Calculated properties

PBE gives GaAl3Li4O8 (space group C2) a volume of 10.9 Å³ per atom.
PBEsol predicts that the Zn4CdSSe4 (100) surface (space group Imm2) (8.0 Å slab) has an electron affinity of 3.93 eV.
PBE+D3(BJ) gives Sb substituting for Se (site 3 of 3) in Nb2Mo2S5Se3 (space group P3m1) (16.7% Sb) a lattice constant a of 3.243 Å, a lattice constant c of 24.91 Å, a mean distance from the doped site to its 3 nearest neighbours of 2.995 Å and a change in volume per atom of 0.406 %.
PBEsol predicts that neutral lithium at an interstitial site in ZnMgO2 (space group R-3m) (+2.4% biaxial strain in the (0001) plane (cubic {111}), 28-atom supercell) has a largest shift of a host atom of 0.341 Å.